DFT results

We ran r2SCAN on tetragonal AgZn₂(PO₄)₂ (I4cm) and found that its net spin moment is 0.00 Bohr magnetons per atom.
When SrAg2F4 (I4/mmm) is calculated with r2SCAN, the volume per atom is 14.6 Å3/atom.
We ran r²SCAN+D4 on 1T-titanium(IV) selenide and found that its elastic shear modulus is 23 GPa and its Young's modulus is 56 GPa.
When orthorhombic MgAlBO₄ (Pnma) is calculated with HSE06, the calculated Eg is 8.34 eV.
When monoclinic Zn₄InP₅ (P2₁/m) is calculated with r²SCAN+rVV10, the calculated Eg is 0.00 eV.
When triclinic Ag₄RuO₅ (P1̄) is calculated with r2SCAN, the E_compound − E_competing phases is 7 meV atom⁻¹ and the E_coh per atom is 3.67 eV per atom.
We ran r2SCAN on monoclinic Ti₄O₃N₂ (C2/m) and found that its density ρ is 5.07 g cm⁻³, its E_compound − E_competing phases is 94 meV atom⁻¹, its E_coh per atom is 6.62 eV per atom and its DOS at EF is 0.42 per eV per atom.
When RhTi4N3 (R-3m) is calculated with r2SCAN, the net spin moment is 0.00 Bohr magnetons per atom.
We ran r²SCAN+rVV10 on orthorhombic Ag₂CuSbO₄ (Cmmm) and found that its volume per atom is 14.1 Å3/atom.
When tetragonal tripotassium vanadate (K₃VO₄) (I4̄2m) is calculated with r2SCAN, the heat of formation is -2.31 eV per atom.
When triclinic CoRh₃Bi₈ (P1) (double counting: fixed, bands: r2scan, kelvin: 600) is calculated with r²SCAN+DMFT at 600 K with a fixed double counting, paramagnetic, the energy gap from paramagnetic DMFT is 0.0 eV, the correlation-induced mass enhancement calculated with DMFT is 1.11, the γ per formula unit (DMFT) is 7.3 mJ/(mol K²), the maximum single-axis long-lived local moment of the paramagnetic phase from DMFT is 0.07 μ_B and the maximum instantaneous local moment along a single axis (DMFT) is 1.36 μ_B.
We ran r2SCAN on orthorhombic Ba₃Y₂P₄ (Cmcm) and found that its heat of formation is -1.41 eV per atom.
We ran r²SCAN+rVV10 on rhombohedral Zn₃Bi (R3̄m) and found that its net spin moment is 0.00 Bohr magnetons per atom.
We ran r²SCAN+DMFT at 600 K with a fixed double counting, paramagnetic on Fe2MoAl (Fm-3m) (double counting: fixed, bands: r2scan, kelvin: 600) and found that its energy gap from paramagnetic DMFT is 0.0 eV, its maximum single-axis long-lived local moment of the paramagnetic phase from DMFT is 0.71 μ_B and its maximum instantaneous local moment along a single axis (DMFT) is 1.80 μ_B.
We ran r²SCAN+U on monoclinic NaMg₂Cr₂F₁₄ (C2/m) (remark: the crystal is unstable) and found that its F₂ release energy is -0.09 eV per molecule.
When orthorhombic CoPdGe (Pnma) (double counting: fixed, bands: r2scan, kelvin: 600) is calculated with r²SCAN+DMFT at 600 K with a fixed double counting, the magnetic-ion share of the DMFT DOS at the gap edge where that share is smaller (0 if gapless or if a wide band sets the gap) is 0.00 %.
When the hexagonal Sc₂Be₃C₃(101̄2) surface (P6₃/mmc) is calculated with r2SCAN, the work function φ is 3.19 eV.
We ran r2SCAN on cubic CaY₂O₄ (Fd3̄m) and found that its heat of formation is -3.63 eV per atom.
When monoclinic HfMoO₅ (P2₁/c) is calculated with r²SCAN+rVV10, the density ρ is 6.96 g cm⁻³, the E_compound − E_competing phases is 44 meV atom⁻¹ and the E_coh per atom is 6.66 eV per atom.
When Dy2Mn3Co7 (R3m) is calculated with r2SCAN, the volume per atom is 14.2 Å3/atom.
When Ti8OsCu2Te (C2/m) is calculated with HSE06+D3, the density ρ is 7.60 g cm⁻³ and the E_compound − E_competing phases is 38 meV atom⁻¹.
We ran r2SCAN on rhombohedral La₅YGe₄ (R3̄) and found that its volume per atom is 29.8 Å3/atom.
We ran r²SCAN+rVV10 on the trigonal Ra₂Ba₄Au₃Sb₃(011̄1) surface (P3̄m1) and found that its IP is 3.12 eV.
When monoclinic CuCrO(AsO₄) (C2/c) is calculated with r2SCAN, the max. atomic moment is 2.40 μ_B, the saturation magnetic polarisation Js is 0.26 T and the energy advantage of parallel spin alignment over the best alternative arrangement is -35.8 meV per magnetic atom.